Computed values

With harmonic transition-state theory on optB88-vdW//rev-vdW-DF2, we obtain for formation of cyclo[C(CC)CHCHCHCH]* and H* from cyclo[C(CHC)CHCHCHCH]* on the Mo(110) facet (remark: the same calculation in rev-vdW-DF2 missed its lab check on barriers) a log10 of the forward rate constant in s⁻¹ (200 °C) of 5.4, a log10 of the forward rate constant in s⁻¹ (300 °C) of 6.8, a log10 of the forward rate constant in s⁻¹ (400 °C) of 7.8 and a log10 of the backward rate constant in s⁻¹ (300 °C, per site at unit coverages) of 4.5.

With harmonic transition-state theory on optB88-vdW//rev-vdW-DF2, we obtain for CH3NH* dissociation to CH3* + NH* on Mo3Si(110)-Si (remark: the same calculation in rev-vdW-DF2 missed its lab check on barriers) a log10 of the forward rate constant in s⁻¹ (200 °C) of -6.5, a log10 of the forward rate constant in s⁻¹ (300 °C) of -3.1, a log10 of the forward rate constant in s⁻¹ (400 °C) of -0.8 and a log10 of the backward rate constant in s⁻¹ (300 °C, per site at unit coverages) of -6.9.

With harmonic transition-state theory on rev-vdW-DF2, we obtain for the reaction cyclo[CH2CHCHCHCHCH]* → C6H6* + H* on Ni(111) (remark: this method missed its lab check on barriers) a log10 of the forward rate constant in s⁻¹ (200 °C) of 10.5, a log10 of the forward rate constant in s⁻¹ (300 °C) of 11.0, a log10 of the forward rate constant in s⁻¹ (400 °C) of 11.3 and a log10 of the backward rate constant in s⁻¹ (300 °C, per site at unit coverages) of 4.0.

Calculations on the reaction Ti(N(CH3)2)(NH3)(Cp)* → Ti(N(CH3)2)(NH2)(Cp)* + H* on N/Ti-terminated TiN(100) with harmonic transition-state theory on optB88-vdW//rev-vdW-DF2 (remark: the same calculation in rev-vdW-DF2 missed its lab check on barriers) yield a log10 of the forward rate constant in s⁻¹ (200 °C) of 9.8, a log10 of the forward rate constant in s⁻¹ (300 °C) of 10.2, a log10 of the forward rate constant in s⁻¹ (400 °C) of 10.4 and a log10 of the backward rate constant in s⁻¹ (300 °C, per site at unit coverages) of 1.6.

With harmonic transition-state theory on rev-vdW-DF2, we obtain for Rh(CH2CHCH2)(CO)2* + O* -> Rh(CH2CHCH2)(CO)* + CO2* on Rh (111) (remark: this method missed its lab check on barriers; the path may rise further; only an estimate, as no saddle converged) a log10 of the forward rate constant in s⁻¹ (200 °C, per site at unit coverages) of -4.8, a log10 of the forward rate constant in s⁻¹ (300 °C, per site at unit coverages) of -1.7, a log10 of the forward rate constant in s⁻¹ (400 °C, per site at unit coverages) of 0.5 and a log10 of the backward rate constant in s⁻¹ (300 °C, per site at unit coverages) of 3.3.

Calculations on the reaction CHCHO* → HCO* + CH* on W(110) with harmonic transition-state theory on rev-vdW-DF2 (remark: this method missed its lab check on barriers) yield a log10 of the forward rate constant in s⁻¹ (200 °C) of 6.7, a log10 of the forward rate constant in s⁻¹ (300 °C) of 7.8, a log10 of the forward rate constant in s⁻¹ (400 °C) of 8.6 and a log10 of the backward rate constant in s⁻¹ (300 °C, per site at unit coverages) of -0.4.

Calculations on the elementary step Si2Cl6* → SiCl2SiCl3* + Cl* on the Si termination of tetragonal MoSi2(112) at 9.7 nm⁻² O precoverage (1.24 nm² cell) with harmonic transition-state theory on RPBE//rev-vdW-DF2 (remark: the surface itself rearranges; the layer rearranges into a lower form than its reference; the layer has a lower arrangement that the search missed; counts from the reactant's rearranged layer; the search may have missed a lower arrangement of the layer; may include a further rebuilding of the surface; the barrier may be too low, as DFT didn't follow the whole path; the reactant is unbound in this method, so this means little) yield a log10 of the forward rate constant in s⁻¹ (200 °C) of 1.5, a log10 of the forward rate constant in s⁻¹ (300 °C) of 3.6 and a log10 of the forward rate constant in s⁻¹ (400 °C) of 5.0.

Calculations on the *Al(N(CH3)2)3 + *TiCl4 → *Al(N(CH3)2)3Cl + *TiCl3 step over the Al-terminated γ-TiAl (110) facet with harmonic transition-state theory on r²SCAN+rVV10//rev-vdW-DF2 (remark: the same calculation in rev-vdW-DF2 missed its lab check on barriers; the slab's lower magnetic state isn't used) yield a log10 of the forward rate constant in s⁻¹ (200 °C, per site at unit coverages) of 0.6, a log10 of the forward rate constant in s⁻¹ (300 °C, per site at unit coverages) of 2.8 and a log10 of the forward rate constant in s⁻¹ (400 °C, per site at unit coverages) of 4.4.

Calculations on the reaction RuO(Cp)* → RuO* + (Cp)* on Ru(0001) with harmonic transition-state theory on RPBE//rev-vdW-DF2 (remark: only an estimate, as no saddle converged) yield a log10 of the forward rate constant in s⁻¹ (200 °C) of -1.1, a log10 of the forward rate constant in s⁻¹ (300 °C) of 1.3, a log10 of the forward rate constant in s⁻¹ (400 °C) of 3.0 and a log10 of the backward rate constant in s⁻¹ (300 °C, per site at unit coverages) of 1.2.

With harmonic transition-state theory on RPBE//rev-vdW-DF2, we obtain for breakdown of CCCC already adsorbed on Al/Ir-terminated IrAl(110) into CCC* and adsorbed C a log10 of the forward rate constant in s⁻¹ (200 °C) of -11.9, a log10 of the forward rate constant in s⁻¹ (300 °C) of -7.5, a log10 of the forward rate constant in s⁻¹ (400 °C) of -4.4 and a log10 of the backward rate constant in s⁻¹ (300 °C, per site at unit coverages) of -0.2.

With harmonic transition-state theory on rev-vdW-DF2, we obtain for the reaction AlH3Cl* + RhCl2* → AlH2Cl* + RhHCl2* on Al/Rh-terminated RhAl(110) (remark: this method missed its lab check on barriers; only an estimate, as no saddle converged; further bonds break past the saddle) a log10 of the forward rate constant in s⁻¹ (200 °C, per site at unit coverages) of 5.7, a log10 of the forward rate constant in s⁻¹ (300 °C, per site at unit coverages) of 6.9, a log10 of the forward rate constant in s⁻¹ (400 °C, per site at unit coverages) of 7.8 and a log10 of the backward rate constant in s⁻¹ (300 °C, per site at unit coverages) of 4.3.

Calculations on Ni–NO bond cleavage in adsorbed Ni(NO), giving Ni* + NO*, on Ni/Si-terminated NiSi(111) with harmonic transition-state theory on rev-vdW-DF2 (remark: this method missed its lab check on barriers; the surface itself rearranges) yield a log10 of the forward rate constant in s⁻¹ (200 °C) of 5.2, a log10 of the forward rate constant in s⁻¹ (300 °C) of 6.2, a log10 of the forward rate constant in s⁻¹ (400 °C) of 7.0 and a log10 of the backward rate constant in s⁻¹ (300 °C, per site at unit coverages) of 1.5.